Computed values

When the surface reaction HCO* → CO* + H* over θ-CuAl$_2$(101) (Al/Cu termination) is calculated with RPBE//rev-vdW-DF2 (remark: the surface itself rearranges), the activation barrier from the adsorbed reactant is 0.62 eV.
When the HfSi(210) surface reaction SiCl$_2$* → SiCl* + Cl* (Si-terminated slab, cell edges b < c < a) is calculated with rev-vdW-DF2 (remark: this method missed its lab check), the activation barrier from the adsorbed reactant is 0.10 eV and the energy of the transition state relative to the gas-phase reactant is -2.56 eV.
When the reaction Ru(EtCp)2* → Ru(cyclo[C(CHCH3)CHCHCHCH])(EtCp)* + H* on Ru(0001) precovered with 7.5 CO per nm² (1.59 nm² surface supercell) is calculated with rev-vdW-DF2 (remark: this method missed its lab check on clean surfaces' barriers), the activation barrier from the adsorbed reactant is 0.47 eV and the energy of the transition state less that on the clean surface, both relative to the gas is -0.39 eV.
When the SiH$_3$N(CH$_3$)$_2$* → N(CH$_3$)$_2$* + SiH$_3$* step on Si-terminated tetragonal-phase MoSi$_2$(112) at an F pre-coverage of 14.5 nm⁻² (1.24 nm² surface supercell) is calculated with r2SCAN+rVV10//rev-vdW-DF2 (remark: the same calculation in rev-vdW-DF2 missed its lab check on clean surfaces' barriers; the surface itself rearranges; the layer has a lower arrangement that the search missed; the barrier may be too high, as the path starts above the reactants' lowest state; the layer rearranges into a higher form than its reference, and a lower one may exist; may include a further rebuilding of the surface), the activation barrier from the adsorbed reactant is 2.85 eV.
We ran r2SCAN+rVV10//rev-vdW-DF2 on the fragmentation of adsorbed CHCN into CH and CN adspecies on Al-terminated NiAl(100) (remark: the same calculation in rev-vdW-DF2 missed its lab check) and found that its activation barrier from the adsorbed reactant is 1.94 eV.
When the reaction NiCp2* → Ni(Cp)* + (Cp)* on Ni(111) is calculated with RPBE//rev-vdW-DF2 (remark: the path may rise further; only an estimate, as no saddle converged), the activation barrier from the adsorbed reactant is 0.67 eV and the energy of the transition state relative to the gas-phase reactant is 0.72 eV.
When the reaction Ti(CH3CH(CH3)O)4* → Ti(CH3CH(CH3)O)3(CH3C(CH3)O)* + H* on Si-terminated C54-TiSi2(111) precovered with 7.7 CH3 per nm² (1.82 nm² surface supercell) is calculated with r2SCAN+rVV10//rev-vdW-DF2 (remark: the same calculation in rev-vdW-DF2 missed its lab check on clean surfaces' barriers; the surface itself rearranges; an adsorbed state may be short-lived; a lower path may have been missed), the activation barrier from the adsorbed reactant is 2.17 eV.
We ran r2SCAN+rVV10//rev-vdW-DF2 on CH$_3$CH$_2$I* dissociation to CH$_2$CH$_2$I* + H* on Cl/Rh(111) with 6.0 Cl atoms/nm² (1.01 nm² surface supercell) (remark: the same calculation in rev-vdW-DF2 missed its lab check on clean surfaces' barriers; the slab's lower magnetic state isn't used) and found that its activation barrier from the adsorbed reactant is 1.14 eV, its reverse activation barrier from the separately adsorbed products is 0.58 eV and its energy of the transition state less that on the clean surface, both relative to the gas is 1.28 eV.
We ran rev-vdW-DF2 on the reaction SiH3N(CH3)2* → SiH2N(CH3)2* + H* on Si-terminated CoSi2(111) precovered with 1.3 iPr-amd per nm² (1.49 nm² cell, iPr-amd: N,N'-diisopropylacetamidinate) (remark: this method missed its lab check on clean surfaces' barriers; it may split as it lands) and found that its activation barrier from the adsorbed reactant is 0.52 eV.
When SiHCl$_3$* dissociation into SiCl$_3$* and H* on Si-terminated TaSi$_2$(10$\bar{1}$2) with 15.7 preadsorbed F atoms per nm² (1.53 nm² surface supercell) is calculated with optB88-vdW//rev-vdW-DF2 (remark: the same calculation in rev-vdW-DF2 missed its lab check on clean surfaces' barriers; the surface itself rearranges; the layer rearranges into a lower form than its reference; the layer has a lower arrangement that the search missed; counts from the reactant's rearranged layer; the top may be too high, as its layer is in a higher form than the reactant's; the search may have missed a lower arrangement of the layer; may include a further rebuilding of the surface), the activation barrier from the adsorbed reactant is 1.97 eV.
When the reaction OCFO* → CO2* + F* on Cu(111) is calculated with RPBE//rev-vdW-DF2, the activation barrier from the adsorbed reactant is 0.51 eV.
We ran r2SCAN+rVV10//rev-vdW-DF2 on H–P bond scission of PH* to H* + P* over the Si termination of Mo$_5$Si$_3$(110) (remark: the same calculation in rev-vdW-DF2 missed its lab check; the barrier may be too low, as DFT didn't follow the whole path) and found that its activation barrier from the adsorbed reactant is 0.20 eV.
When Zn(C$_2$H$_5$)F* → Zn(C$_2$H$_5$)* + F* on Pt(111) is calculated with r2SCAN+rVV10//rev-vdW-DF2 (remark: the same calculation in rev-vdW-DF2 missed its lab check), the activation barrier from the adsorbed reactant is 0.41 eV and the energy of the transition state relative to the gas-phase reactant is -1.18 eV.
When CH$_3$CH$_2$C* → CH$_3$CHC* + H* on Ir(100) is calculated with r2SCAN+rVV10//rev-vdW-DF2 (remark: the same calculation in rev-vdW-DF2 missed its lab check), the activation barrier from the adsorbed reactant is 0.66 eV.
We ran optB88-vdW//rev-vdW-DF2 on the reaction Co(iPr-dad)2* → Co(CH3CH(CH3)NCHCNCH(CH3)CH3)(iPr-dad)* + H* on Co/Si-terminated CoSi(100) precovered with 20.5 Co per nm² (1.56 nm² cell, iPr-dad: 1,4-diisopropyl-1,4-diazabutadiene) (remark: the same calculation in rev-vdW-DF2 missed its lab check on clean surfaces' barriers; the surface itself rearranges; DFT didn't follow the whole path) and found that its activation barrier from the adsorbed reactant is 0.60 eV and its energy of the transition state relative to the gas-phase reactant is -3.90 eV.
When the elementary step CH$_3$CH$_2$OH* → CH$_2$CH$_2$OH* + H* on EtCp-covered Mo(110) (2.3 EtCp nm⁻²) (1.75 nm² surface supercell) is calculated with rev-vdW-DF2 (remark: this method missed its lab check on clean surfaces' barriers), the activation barrier from the adsorbed reactant is 0.81 eV, the reverse activation barrier from the separately adsorbed products is 1.00 eV and the energy of the transition state relative to the gas-phase reactant is 0.34 eV.